With r2SCAN, we obtain for MnCoRuGe (space group F-43m) a states at the Fermi level per eV per atom of its element (Mn 3d) of 0.34, a states at the Fermi level per eV per atom of its element (Co 3d) of 0.33, a states at the Fermi level per eV per atom of its element (Ru 4d) of 0.45, a states at the Fermi level per eV per atom of its element (Ge 4s) of 0.018 and a states at the Fermi level per eV per atom of its element (Ge 4p) of 0.14.
Calculations on Zr4InC2Sb (space group P-6m2) with r2SCAN yield a states at the Fermi level per eV per atom of its element (Zr 4d) of 0.45, a states at the Fermi level per eV per atom of its element (In 5s) of 0.025, a states at the Fermi level per eV per atom of its element (In 5p) of 0.14, a states at the Fermi level per eV per atom of its element (C 2p) of 0.061, a states at the Fermi level per eV per atom of its element (Sb 5s) of 0.017 and a states at the Fermi level per eV per atom of its element (Sb 5p) of 0.54.
Calculations on Ca2LaSi6 (space group P6/mmm) with r2SCAN yield a states at the Fermi level per eV per atom of its element (Ca 3d) of 0.30, a states at the Fermi level per eV per atom of its element (La 5d) of 0.48, a states at the Fermi level per eV per atom of its element (La 4f) of 0.20 and a states at the Fermi level per eV per atom of its element (Si 3p) of 0.33.
With r2SCAN, we obtain for Sc6AlTe2 (space group P-62m) a states at the Fermi level per eV per atom of its element (Sc 3d) of 0.97, a states at the Fermi level per eV per atom of its element (Al 3p) of 0.18, a states at the Fermi level per eV per atom of its element (Te 5s) of 0.004 and a states at the Fermi level per eV per atom of its element (Te 5p) of 0.039.
With r2SCAN, we obtain for Ta4Nb3Re (space group P4/mmm) a states at the Fermi level per eV per atom of its element (Ta 5d) of 0.81, a states at the Fermi level per eV per atom of its element (Nb 4d) of 1.04 and a states at the Fermi level per eV per atom of its element (Re 5d) of 0.32.
Calculations on La4Pd12Si (space group Im-3m) with r2SCAN yield a states at the Fermi level per eV per atom of its element (La 5d) of 0.22, a states at the Fermi level per eV per atom of its element (La 4f) of 0.035, a states at the Fermi level per eV per atom of its element (Pd 4d) of 0.11 and a states at the Fermi level per eV per atom of its element (Si 3p) of 0.69.
Calculations on Ca3ScSe4 (space group Cmmm) with r2SCAN yield a states at the Fermi level per eV per atom of its element (Ca 3d) of 0.23, a states at the Fermi level per eV per atom of its element (Sc 3d) of 1.52 and a states at the Fermi level per eV per atom of its element (Se 4p) of 0.034.
With r2SCAN+rVV10, we obtain for La8As3PTe4 (space group R-3m) a states at the Fermi level per eV per atom of its element (La 5d) of 0.67, a states at the Fermi level per eV per atom of its element (La 4f) of 0.096, a states at the Fermi level per eV per atom of its element (As 4s) of 0.002, a states at the Fermi level per eV per atom of its element (As 4p) of 0.062, a states at the Fermi level per eV per atom of its element (P 3p) of 0.052 and a states at the Fermi level per eV per atom of its element (Te 5s) of 0.002.
With r2SCAN, we obtain for hcp titanium a states at the Fermi level per eV per atom of its element (Ti 3d) of 0.73.
Calculations on YScMg2 (space group Fm-3m) with r2SCAN yield a states at the Fermi level per eV per atom of its element (Y 4d) of 1.33 and a states at the Fermi level per eV per atom of its element (Sc 3d) of 1.56.
With r2SCAN, we obtain for iron monoaluminide (space group R-3m) a states at the Fermi level per eV per atom of its element (Fe 3d) of 0.88 and a states at the Fermi level per eV per atom of its element (Al 3p) of 0.16.
Calculations on Hf2ZrTiN4 (space group P2/m) with r2SCAN yield a states at the Fermi level per eV per atom of its element (Hf 5d) of 0.33, a states at the Fermi level per eV per atom of its element (Zr 4d) of 0.49, a states at the Fermi level per eV per atom of its element (Ti 3d) of 1.17 and a states at the Fermi level per eV per atom of its element (N 2p) of 0.10.
Calculations on ZrNbAl2 (space group P4/mmm) with r2SCAN yield a states at the Fermi level per eV per atom of its element (Zr 4d) of 0.63, a states at the Fermi level per eV per atom of its element (Nb 4d) of 0.86 and a states at the Fermi level per eV per atom of its element (Al 3p) of 0.17.
With r2SCAN, we obtain for TiFe2Pd9 (space group P4/mmm) a states at the Fermi level per eV per atom of its element (Ti 3d) of 0.47, a states at the Fermi level per eV per atom of its element (Fe 3d) of 0.33 and a states at the Fermi level per eV per atom of its element (Pd 4d) of 0.31.
Calculations on Pd6InTe2 (space group P-62m) with r2SCAN yield a states at the Fermi level per eV per atom of its element (Pd 4d) of 0.27, a states at the Fermi level per eV per atom of its element (In 5s) of 0.055, a states at the Fermi level per eV per atom of its element (In 5p) of 0.26, a states at the Fermi level per eV per atom of its element (Te 5s) of 0.066 and a states at the Fermi level per eV per atom of its element (Te 5p) of 0.50.
Calculations on Ba6PtAu5 (space group Cmmm) with r2SCAN yield a states at the Fermi level per eV per atom of its element (Ba 5d) of 0.97, a states at the Fermi level per eV per atom of its element (Pt 5d) of 0.14 and a states at the Fermi level per eV per atom of its element (Au 5d) of 0.050.
With r2SCAN, we obtain for PuGa4 (space group Imma) a states at the Fermi level per eV per atom of its element (Pu 6d) of 0.26, a states at the Fermi level per eV per atom of its element (Pu 5f) of 1.33, a states at the Fermi level per eV per atom of its element (Ga 4s) of 0.036 and a states at the Fermi level per eV per atom of its element (Ga 4p) of 0.15.
Calculations on Fe15Co (space group Pm-3m) with r2SCAN yield a states at the Fermi level per eV per atom of its element (Fe 3d) of 0.65 and a states at the Fermi level per eV per atom of its element (Co 3d) of 0.40.
Calculations on La2In2Sn (space group Cmcm) with r2SCAN yield a states at the Fermi level per eV per atom of its element (La 5d) of 0.79, a states at the Fermi level per eV per atom of its element (La 4f) of 0.063, a states at the Fermi level per eV per atom of its element (In 5s) of 0.021, a states at the Fermi level per eV per atom of its element (In 5p) of 0.26, a states at the Fermi level per eV per atom of its element (Sn 5s) of 0.005 and a states at the Fermi level per eV per atom of its element (Sn 5p) of 0.14.
Calculations on CaCo3As2 (space group C2/m) with r2SCAN yield a states at the Fermi level per eV per atom of its element (Ca 3d) of 0.19, a states at the Fermi level per eV per atom of its element (Co 3d) of 0.67, a states at the Fermi level per eV per atom of its element (As 4s) of 0.019 and a states at the Fermi level per eV per atom of its element (As 4p) of 0.28.
Calculations on Zn6Ga2Al (space group P-1) with r2SCAN yield a states at the Fermi level per eV per atom of its element (Zn 3d) of 0.009, a states at the Fermi level per eV per atom of its element (Ga 4s) of 0.089, a states at the Fermi level per eV per atom of its element (Ga 4p) of 0.28 and a states at the Fermi level per eV per atom of its element (Al 3p) of 0.28.
Calculations on Ca2InGa3Al4 (space group P-4m2) with r2SCAN yield a states at the Fermi level per eV per atom of its element (Ca 3d) of 0.19, a states at the Fermi level per eV per atom of its element (In 5s) of 0.062, a states at the Fermi level per eV per atom of its element (In 5p) of 0.17, a states at the Fermi level per eV per atom of its element (Ga 4s) of 0.066, a states at the Fermi level per eV per atom of its element (Ga 4p) of 0.21 and a states at the Fermi level per eV per atom of its element (Al 3p) of 0.17.
With r2SCAN, we obtain for MgPtZn (space group Imma) a states at the Fermi level per eV per atom of its element (Pt 5d) of 0.17 and a states at the Fermi level per eV per atom of its element (Zn 3d) of 0.010.
With r2SCAN+rVV10, we obtain for La5ScSe6 (space group C2/m) a states at the Fermi level per eV per atom of its element (La 5d) of 0.87, a states at the Fermi level per eV per atom of its element (La 4f) of 0.22, a states at the Fermi level per eV per atom of its element (Sc 3d) of 1.28 and a states at the Fermi level per eV per atom of its element (Se 4p) of 0.070.